* RhTe6Br3 (R-3c): r2SCAN+rVV10 bulk over shear modulus 2.47, longitudinal sound speed 2.46 km/s, transverse sound speed 1.26 km/s, mean sound speed 1.41 km/s, Debye temperature 134 K, minimum lattice thermal conductivity 0.28 W/(m K)